First-principles data

When KSiON (Ima2) is calculated with HSE06, the calculated least direct gap is 4.69 eV. When αII-VO(PO4) is calculated with HSE06, the calculated least direct gap is 3.37 eV.